tetragonal HfCuIr<sub>2</sub>Co<sub>2</sub>Al<sub>2</sub> [P-4m2] (+3% isotropic strain within the (001) plane) was studied in LAK, where its density of states within about 0.2 eV of the Fermi level equals 0.327 states/eV per atom.

Within DFT (PBEsol), rhombohedral Y<sub>2</sub>PtPd<sub>3</sub> [R-3m] is found to have a density of states within about 0.2 eV of the Fermi level of 0.513 states/eV per atom, a shear modulus (Hill average) of 58.21 GPa, a Young's modulus (Hill average) of 154.6 GPa, an elastic constant C11 of 233.2 GPa, an elastic constant C12 of 113.8 GPa and an elastic constant C13 of 98.89 GPa.

monoclinic Ti<sub>3</sub>NbFe [C2/m] was studied in DFT-LDA, where its density of states within about 0.2 eV of the Fermi level equals 1.057 states/eV per atom.

Within rev-vdW-DF2, trigonal In<sub>3</sub>Ag<sub>2</sub>Co<sub>2</sub>Sb<sub>3</sub> [P3m1] ([1-100] axis strained by -3.6%, remaining dimensions unchanged) is found to have a density of states within about 0.2 eV of the Fermi level of 0.572 states/eV per atom, an energy relative to the unstrained cell of 8.832 meV/atom and a uniaxial stress, positive in tension of -3.917 GPa.

Co4PtPd2Ni3 [P4mm] was studied in BLYP, where its density of states within about 0.2 eV of the Fermi level equals 1.306 states/eV per atom, its spin polarisation near the Fermi level equals -72.19 % and its largest spin moment on one atom equals 1.774 μB.

tetragonal FePd<sub>8</sub> [I4/mmm] was studied in DFT (PBEsol), where its density of states within about 0.2 eV of the Fermi level equals 1.018 states/eV per atom, its spin polarisation near the Fermi level equals -21.68 % and its largest spin moment on one atom equals 3.286 μB.

Within HSE06 hybrid DFT, hexagonal HfFeSb [P6<sub>3</sub>mc] is found to have a density of states within about 0.2 eV of the Fermi level of 0.287 states/eV per atom, a spin polarisation near the Fermi level of -23.48 % and a largest spin moment on one atom of 2.376 μB.

UPt2P2 [P4/nmm] was studied in r2SCAN meta-GGA, where its density of states within about 0.2 eV of the Fermi level equals 0.924 states/eV per atom, its spin polarisation near the Fermi level equals 69.72 % and its largest spin moment on one atom equals 2.425 μB.